Computed values

r2SCAN+rVV10 run on EtSH adsorbed on chlorinated monoclinic HfO2(-111), with 2.3 terminal Cl and 6.9 bridging Cl per nm², adsorbed without dissociation, 0.76/nm² finished: net Bader charge on the adsorbate = 0.02 e, vacuum level shift on adsorption = -0.09 eV
optB88-vdW//rev-vdW-DF2 run on cyclo[CH2CH2CH2CH2CH2CH] adsorbed on Pt(111) (remark: the same calculation in rev-vdW-DF2 missed its lab check) finished: formation energy (against CH4(g) and H2(g)) = 3.35 eV
ωB97M-V//ωB97X-D3(BJ) run on reaction Se(SiH₃)Cl⁺(g) → SeCl⁺(g) + SiH₃(g) (remark: not checked against measurements) finished: dissociation energy at 0 K = 3.41 eV
r2SCAN+rVV10 run on SiMe3(NMe2) adsorbed on Ru(0001), with a quarter layer of O in hcp hollows (2×2), coverage 0.99 per nm², intact finished: shortest bond from adsorbate H to surface Ru = 2.05 Å, largest change in Si-N bond length on adsorption = 0.052 Å, largest change in C-H bond length on adsorption = 0.030 Å, largest change in C-N bond length on adsorption = 0.019 Å
scalar-relativistic Hartree-Fock run on isolated neutral Sc–Sr atom pair, lowest state found, referenced to the free atoms (remark: not checked against measurements) finished: interaction energy (1.2 Å apart) = 68.14 eV, interaction energy (1.3 Å apart) = 48.13 eV, interaction energy (1.4 Å apart) = 34.58 eV, interaction energy (1.5 Å apart) = 25.12 eV, interaction energy (1.6 Å apart) = 18.34 eV, interaction energy (1.8 Å apart) = 10.11 eV
HSE06 run on CuAu-ordered GaAlAs₂, silver interstitial (Agᵢ), alloy with ordered site occupancies (remark: a lower state may be missing; the guest may have taken a host atom's site; less sure for a partly filled d or f shell; this method missed its lab check) finished: transition level above valence band (+1/-1) = 1.55 eV, transition level below conduction band (+1/-1) = 0.29 eV
r2SCAN with a full core hole run on amorphous InGaZnO₄ generated with a cooling rate of 270 K/ps, O atom (of a hydroxyl; neighbours In at 2.15 Å (which has 5 O), In at 2.18 Å (6 O), In at 2.43 Å (7 O); H at 0.978 Å; 0.98 Å from the defect) at interstitial H (charge +1; as a hydroxyl; nearest metals In at 2.6 Å, In at 2.7 Å, In at 2.8 Å, Ga at 2.8 Å and Zn at 2.9 Å), broadened by 1 eV, energy scale aligned to the experimental peak of ZnO (remark: such values missed their lab check; a learned potential made the glass; includes a lasting rearrangement of the glass) finished: onset of the O K-edge absorption (where the cross-section reaches 0.25 Mb) = 533.43 eV, centroid of the O K-edge absorption (over 528 to 548 eV) = 539.24 eV, peak energy of the O K-edge absorption (1st of 2 peaks) = 536.6 eV, peak energy of the O K-edge absorption (2nd of 2 peaks) = 541.1 eV
r²SCAN run on ferroelectric SBT, potassium dopant on a bismuth site (KBi) (remark: this charge state isn't settled) finished: distance from the K atom to its nearest neighbour, O (charge +3) = 2.58 Å, displacement of the K atom from the lattice site (charge +3) = 0.97 Å, distance from the K atom to its nearest neighbour, O (charge +2) = 2.68 Å, displacement of the K atom from the lattice site (charge +2) = 0.99 Å, distance from the K atom to its nearest neighbour, O (charge +1) = 2.61 Å, displacement of the K atom from the lattice site (charge +1) = 0.82 Å
GGA-PBEsol run on carborundum (SiC) (#216), stretched along [110], otherwise unconstrained finished: true tensile stress (at 1% tensile strain) = 4.46 GPa, true tensile stress (at 2.5% tensile strain) = 10.7 GPa, true tensile stress (at 5% tensile strain) = 19.9 GPa, true tensile stress (at 7.5% tensile strain) = 27.9 GPa, true tensile stress (at 10% tensile strain) = 34.5 GPa, true tensile stress (at 12.5% tensile strain) = 40.0 GPa
PBEsol on r2SCAN geometries run on RuTi (#221), cobalt diffusion via vacancies, substituting for Ti, as a complex with a vacant Ti site (remark: not checked against measurements; an upper bound; activation energies built on it missed their lab check) finished: migration barrier (in all three dimensions) = 2.75 eV, top of the highest hop in which the guest moves (above the lowest guest-vacancy pair) = 2.46 eV
PBEsol on r2SCAN+rVV10 geometries run on rutile TiO₂ with 2 Ti replaced by Ga and 1 by Mo in a supercell of 8 formula units, zero-stress geometry, most favorable configuration found, SG Imm2, directions from the ideal rutile cell, a ≤ b (remark: not checked against measurements) finished: mean Born effective charge of Ga along a = 4.28 e, mean Born effective charge of Ga along b = 4.28 e, mean Born effective charge of Ga along c = 4.08 e, mean Born effective charge of O along a = -2.69 e, mean Born effective charge of O along b = -2.69 e, mean Born effective charge of O along c = -3.08 e
rev-vdW-DF2//r2SCAN+rVV10 run on amorphous MoO₃ with an OH density of 4.1 nm⁻², as a model of native Mo oxide, pyridine adsorbed, surface cell area 1.46 nm² (remark: not checked against measurements; one patch of a glass that a learned potential made) finished: molecular adsorption energy (negative if bound) = -0.87 eV
B2GP-PLYP-D3(BJ)//ωB97X-D3(BJ) run on gas-phase ion-pair formation e⁻ + ZrCpCl2 → ZrCl2⁺ + Cp⁻ + e⁻ (remark: not checked against measurements) finished: thermochemical threshold energy at 0 K = 10.33 eV
ωB97M-V//ωB97X-D3(BJ) run on gas-phase dissociative electron attachment e⁻ + CNMe → CN⁻ + CH3, parent molecule: methyl isocyanide (remark: not checked against measurements) finished: thermochemical threshold energy at 0 K = 0.38 eV
r²SCAN run on amorphous Ga-Zn oxide (Ga:Zn = 2:1), O atom (bonded to 1 Ga and 2 Zn; 3.99 Å from the defect) at interstitial H (charge -1; as a hydroxyl; nearest metals Ga at 2.5 Å, Ga at 2.5 Å, Zn at 2.9 Å, Ga at 3.0 Å and Ga at 3.2 Å) (remark: such values missed their lab check; a learned potential made the glass; metals trap two of the electrons, and in HSE06 such forms are almost never as stable as charge +1; includes a lasting rearrangement of the glass) finished: quadrupole coupling C_Q of ¹⁷O = 5.07 MHz, field-gradient asymmetry η = 0.38
DD-PBE0 run on H_O in a-InZnO (In:Zn = 5:1), mean across sites (remark: a learned potential made the glass; not checked against measurements; leaves out sites that trap nothing, so probably too deep for the whole film; some of its traps are shallow in r2SCAN, and may ionise in a larger cell) finished: transition level below conduction band (+1/-1) = -0.84 eV, transition level below conduction band (+1/-1, after any downhill hop at each charge) = -1.04 eV
harmonic transition-state theory on r2SCAN+rVV10//rev-vdW-DF2 run on elementary step SiH₃SiH₂* + * → SiH₃* + SiH₂* on Si-terminated NiSi₂(111) (remark: the same calculation in rev-vdW-DF2 missed its lab check on barriers) finished: log10 of the forward rate constant in s⁻¹ (200 °C) = 4.4, log10 of the forward rate constant in s⁻¹ (300 °C) = 5.7, log10 of the forward rate constant in s⁻¹ (400 °C) = 6.7, log10 of the backward rate constant in s⁻¹ (300 °C, per site at unit coverages) = 3.2
transition-state theory on RPBE with r2SCAN+rVV10's prefactor run on stepped Mo(110) surface with a single Ti adatom at a close-packed step (remark: the same calculation in r2SCAN+rVV10 missed its lab check on barriers) finished: rate per path of hopping on the terrace (25 °C) = 6.8e+06 s⁻¹, rate per path of hopping on the terrace (100 °C) = 9.3e+07 s⁻¹, rate per path of hopping on the terrace (250 °C) = 1.8e+09 s⁻¹, rate per path of hopping on the terrace (400 °C) = 9.7e+09 s⁻¹
ωB97M(2)//PBE0-D3(BJ) run on gas-phase reaction Rh(hfac)(C2H4)2 → Rh(hfac)(C2H4) + C2H4, hfac: hexafluoroacetylacetonato (remark: not checked against measurements) finished: bond dissociation enthalpy at 298 K = 191.5 kJ/mol
transition-state theory on rev-vdW-DF2 run on isolated Pd adatom on clean Ta-terminated θ-TaN(0001) (remark: the same calculation in r2SCAN+rVV10 missed its lab check on barriers) finished: rate per path of hopping in the easiest direction (25 °C) = 420000 s⁻¹, rate per path of hopping in the easiest direction (100 °C) = 9.6e+06 s⁻¹, rate per path of hopping in the easiest direction (250 °C) = 3.4e+08 s⁻¹, rate per path of hopping in the easiest direction (400 °C) = 2.4e+09 s⁻¹
r2SCAN+rVV10 run on zb-ZnO:Cd with Cd on 4.17% of cation sites, stress-free, Zn₄₆Cd₂O₄₈ SQS supercell, one configuration finished: volume per cation site = 23.69 Å³
PBEsol ΔSCF on HSE06 geometries run on Si(001) with an overlayer of SiO₂ (model 3), Si atom (bonded to 1 O at 1.64 Å and 3 Si at 2.32 to 2.35 Å; 2.9 Å from the defect's centre; 2.4 Å into the Si from the interface) at a regular Si-Si bond with added F (charge +1; 0.6 Å into the Si from the interface) in a stack (remark: atoms' shifts narrowly missed their lab check; one small model of the interface; the passivant doesn't stay bonded at the defect; the named bond stays whole, and another breaks; the frozen core made Si's shifts 12% too large in test molecules) finished: core-level Si 2p binding-energy shift (relative to the mean line inside the Si without the defect) = 0.67 eV, initial-state part of the Si 2p shift (relative to the mean line inside the Si without the defect) = 0.40 eV, final-state (screening) part of the Si 2p shift (relative to the mean line inside the Si without the defect) = 0.27 eV
HSE06 (partly with r2SCAN force constants) + T-matrix and Boltzmann transport run on wurtzite aluminium nitride, zinc dopant on an aluminum site (ZnAl), q = -1, defect density 1×10²⁰ cm⁻³, without phonon-carrier scattering, orientational average (remark: the same calculation in r2SCAN missed its lab check on dopants that give free carriers; the defect's scattering is probably a little low) finished: lattice thermal conductivity at 300 K (free paths limited by boundaries to 20 nm) = 29.1 W/(m K), lattice thermal conductivity at 300 K (free paths limited by boundaries to 100 nm) = 60.8 W/(m K), lattice thermal conductivity at 300 K (free paths limited by boundaries to 1000 nm) = 102 W/(m K)
optB88-vdW//r2SCAN+rVV10 run on bare TiN(100) slab, reaction MoOF4 → MoOF3* + F* at a full inhibitor layer of acetic acid (bound by AcOH → C2H3O2* + ½ H2; 5.6 per nm²), surface cell area 1.78 nm² (remark: not checked against measurements; from a constrained structure, not a true saddle; the inhibitors move aside, over an unknown barrier) finished: transition-state energy (relative to the separated reactants) = -0.19 eV, shift of the transition-state energy by the inhibitor (inhibited less uninhibited surface, each at its best site) = 3.36 eV
RPBE run on aluminium (Al) (#225), (110) biaxial tension, equal in-plane strains, zero out-of-plane normal stress (remark: past the first instability in r2SCAN) finished: mean in-plane true stress (at 14% biaxial strain) = 9.87 GPa, mean in-plane true stress (at 16% biaxial strain) = 10.3 GPa, mean in-plane true stress (at 18% biaxial strain) = 10.6 GPa, mean in-plane true stress (at 20% biaxial strain) = 10.7 GPa, mean in-plane true stress (at 22% biaxial strain) = 10.7 GPa, mean in-plane true stress (at 24% biaxial strain) = 10.6 GPa
r2SCAN+rVV10 run on clean Cu(111), RuO4 adsorbed on a full inhibitor layer of (dimethylamino)dimethyl(octyl)silane (bound by SiMe2(nOct)(NMe2) → SiC12H28N* + ½ H2; 1.3 per nm²), surface cell area 1.48 nm² (remark: not checked against measurements) finished: molecular adsorption energy (negative if bound) = -4.01 eV
r2SCAN molecular dynamics run on rearranged form of bare β-Ga2O3(010), recoil ejection of O from the surface, outward normal impulse on an outermost oxygen atom bound to the surface via 2 gallium neighbors, recoil energy 8.276 eV, one trajectory in a 1.37 nm² simulation cell at 0 K finished: magnetic moment within the O's atomic spheres (at 5.54 fs) = 0.00 μB, magnetic moment within the O's atomic spheres (at 11.92 fs) = 0.00 μB, magnetic moment within the O's atomic spheres (at 19.72 fs) = 1.06 μB, magnetic moment within the O's atomic spheres (at 28.7 fs) = 1.17 μB, magnetic moment within the O's atomic spheres (at 40.56 fs) = 1.29 μB, magnetic moment within the O's atomic spheres (at 53.91 fs) = 1.38 μB
r²SCAN run on Cl dopant at the O site of amorphous In-Zn-O with cation ratio In:Zn = 1:2, charge -1, as a chloride ion, with two electrons trapped near it, with Cl bonded to Zn at 2.34 Å, Zn at 2.51 Å, Zn at 2.53 Å, In at 2.88 Å (remark: a learned potential made the glass; the ion has left its site, so it's more like an interstitial near a neutral vacancy; in a larger cell the conduction band may take its electrons) finished: highest harmonic wavenumber of the defect's atoms, with the host held = 237 cm-1, Bader charge of that Cl = -0.68 e
r²SCAN run on gold (Au) (#225) (remark: not checked against measurements) finished: bulk ballistic conductance per area at 300 K (along [1-21]) = 0.865 ×10¹⁵ S/m²
GGA-PBEsol run on a 4-atom Ru cluster on bare ZrN(100), lowest form found, unreacted with the surface (remark: the same calculation in r2SCAN+rVV10 missed its lab check) finished: binding energy per atom against isolated adatoms (positive if bound) = 0.54 eV, energy to detach one atom as an isolated adatom = 0.52 eV, energy per atom relative to the bulk metal = 1.86 eV, binding energy per atom against free atoms (positive if bound) = 5.90 eV, energy to split into adsorbed clusters of 2 and 2 atoms = 0.72 eV
r2SCAN+rVV10 run on unpassivated silicon (100) in the p(2×2) tilted-dimer structure, Hf atom (in Cl3Hf; bonded to 3 Cl, and to 2 Si of the surface) of the adsorbed product of the step HfCl4 → HfCl3* + Cl*, θ = 0.85 nm⁻² (remark: the product may have lower forms) finished: shortest bond length Hf-Cl = 2.30 Å, longest bond length Hf-Cl = 2.38 Å, shortest bond length Hf-Si (to the surface) = 2.73 Å, longest bond length Hf-Si (to the surface) = 2.94 Å, height above the adsorbate-free surface's top heavy atom = 1.7 Å
HSE06 (relaxed in HSE06) run on interstitial oxygen in amorphous indium gallium zinc oxide (In:Ga:Zn = 4:2:3), at a site where it rests at charge 0 as a peroxide ion, with O bonded to Ga at 1.96 Å, In at 2.19 Å, and O bonded to In at 2.09 Å, Zn at 2.19 Å, In at 2.64 Å, Fermi level at the conduction band minimum, against ½O2 (remark: a learned potential made the glass; not checked against measurements, and a related check on crystals missed; one site in one model; includes a lasting rearrangement of the glass) finished: formation energy (charge -1) = 0.18 eV, formation energy (charge -2) = -0.91 eV